Relaxed structures from a DFT study of the reaction Ti(CH3CH(CH3)O)4* + H* → Ti(CH3CH(CH3)O)3* + CH3CH(CH3)OH* on Si-terminated C54-TiSi2(111) precovered with 13.2 H per nm²

They can include metastable forms and reference structures, such as a clean host or a free molecule. Learned potentials proposed many of the starting structures, and made any amorphous part.

A slab (H24Si64Ti32), relaxed in rev-vdW-DF2 with the first 40 atoms held:
120
Lattice="13.9682 0 0 -5.9337 13.0041 0 0 0 25" pbc="T T F"
Si 10.981 0.555 6
Si 1.509 2.181 6
Si 6.006 3.806 6
Si 10.502 5.432 6
Si 1.03 7.057 6
Si 5.526 8.683 6
Si -3.946 10.308 6
Si 0.551 11.934 6
Si 8.08 1.548 6.934
Si -1.392 3.174 6.934
Si 3.104 4.799 6.934
Si 7.601 6.425 6.934
Si -1.871 8.05 6.934
Si 2.625 9.676 6.934
Si 7.122 11.301 6.934
Si -2.35 12.927 6.934
Ti 13.449 0.798 7.256
Ti 3.977 2.423 7.256
Ti 8.473 4.049 7.256
Ti -0.999 5.674 7.256
Ti 3.498 7.3 7.256
Ti 7.994 8.925 7.256
Ti -1.478 10.551 7.256
Ti 3.019 12.176 7.256
Ti 6.051 0.165 8.19
Ti 10.548 1.791 8.19
Ti 1.076 3.416 8.19
Ti 5.572 5.042 8.19
Ti 10.068 6.667 8.19
Ti 0.597 8.293 8.19
Ti 5.093 9.918 8.19
Ti -4.379 11.544 8.19
Si 1.948 1.04 8.512
Si 6.445 2.666 8.512
Si 10.941 4.291 8.512
Si 1.469 5.917 8.512
Si 5.965 7.542 8.512
Si -3.506 9.168 8.512
Si 0.99 10.793 8.512
Si 5.486 12.419 8.512
Si 8.469 0.44 9.439
Si -0.934 2.054 9.429
Si 3.499 3.711 9.418
Si 7.999 5.321 9.422
Si -1.462 6.945 9.424
Si 3.083 8.548 9.418
Si 7.536 10.24 9.429
Si -1.896 11.801 9.409
Si 4.326 1.296 9.684
Si 8.793 2.934 9.726
Si -0.655 4.543 9.725
Si 3.862 6.156 9.706
Si 8.343 7.823 9.72
Si -1.124 9.42 9.72
Si 3.346 11.038 9.727
Si 7.899 12.679 9.786
Si 10.938 0.652 10.503
Si 1.011 7.121 10.543
Si 5.498 8.838 10.542
Si 5.903 3.919 10.62
Si -3.97 10.396 10.588
Si 1.432 2.262 10.655
Si 10.427 5.5 10.667
Si 0.449 12.008 10.733
Ti 6.771 1.526 11.049
Ti 11.289 3.123 10.986
Ti 6.269 6.42 10.983
Ti 1.394 9.594 11.019
Ti -3.583 12.894 10.956
Ti 1.822 4.751 11.093
Ti -3.141 8.008 11.056
Ti 5.817 11.306 11.112
Ti 3.808 2.534 11.828
Ti -1.167 5.767 11.925
Ti 3.428 7.306 11.901
Ti 2.886 12.25 11.941
Ti 8.375 4.098 12.023
Si 8.63 6.637 12.029
Ti 7.901 9.035 11.953
Ti -1.506 10.546 12.015
Ti 13.487 0.851 12.056
Si -0.287 3.396 12.079
Si -0.639 8.255 12.146
Si 9.312 1.8 12.157
Si 3.796 9.851 12.164
Si 4.697 0.14 12.269
Si 4.356 4.982 12.27
Si 8.61 11.512 12.311
H 7.078 10.632 12.439
H 7.744 0.707 12.494
H 2.802 3.927 12.491
H -2.315 7.16 12.527
Si 11.072 0.265 12.841
Si 5.564 8.2 12.847
Si 1.14 6.817 12.937
Si 2.113 0.896 13.231
Si 6.059 3.054 13.16
Si 10.982 4.143 13.249
H 8.427 7.731 13.243
Si -3.755 9.573 13.2
H 8.702 2.731 13.338
H -1.232 9.189 13.328
Si 1.081 10.586 13.289
H 6.985 4.352 13.357
H -2.806 10.834 13.411
H 7.854 12.46 13.376
H 0.639 1.563 13.465
H 2.861 2.271 13.518
H 9.515 4.836 13.459
H -0.4 11.103 13.539
H 12.274 1.03 13.602
H -2.166 5.46 13.596
H 6.793 8.902 13.596
H 1.814 11.966 13.581
H 4.917 0.185 13.772
H 2.3 0.258 14.575
H 6.174 2.525 14.573
H 11.129 3.451 14.572
H -3.669 9.037 14.61
H 1.307 9.906 14.605
